## Ti4Zn2Al3Ga3 (Cm, monoclinic)
r2SCAN meta-GGA results
Al–neighbour distance averaged over the 12 closest atoms: 2.794 Å
Ga–neighbour distance averaged over the 12 closest atoms: 2.789 Å